First-principles data

orthorhombic InZnYSe3 [Cmcm, No. 63] | HSE06 | theoretical smallest direct gap: 2.19 eV | theoretical electronic band gap Eg with SOC included: 2.16 eV
rhombohedral lithium osmate [R-3c, No. 167] | r2SCAN | effective mass of holes in the a–b plane: 1.1 m_e | hole effective mass along the c axis: 0.98 m_e
orthorhombic Ru5Ta2Ge [Pbam, No. 55] | r2SCAN | L*: 78 | a* value: 0.00 | b* value: -4 | metric chroma C*ab: 4
orthorhombic VTl2LiCl5 [Cmc21, No. 36] | r2SCAN+U+rVV10 | occupied Cl 3p band center relative to the valence band maximum: -3.53 eV
cubic Rh2Sr [Fd-3m, No. 227] | r2SCAN | mean Bader effective charge QB of Sr: 1.29 e | mean Bader effective charge QB of Rh: -0.64 e
tetragonal Ni2Fe [I41/amd, No. 141] | r2SCAN | Fe 3d orbital occupancy per atom: 6.6 | centroid of the occupied Fe 3d PDOS (EF = 0): -3.44 eV | Ni 3d orbital occupancy per atom: 8.8 | centroid of the occupied Ni 3d PDOS (EF = 0): -2.49 eV
monoclinic CrCaSi2O6 [C2/c, No. 15] | HSE06 | max. abs. magnetic moment per Cr atom (within atomic spheres): 3.16 μB
triclinic RuTl3Br7 [P1, No. 1] | r2SCAN+rVV10 | avg. Bader vol. (Tl): 31.4 Å^3 | avg. Bader vol. (Ru): 13.9 Å^3 | avg. Bader vol. (Br): 31.6 Å^3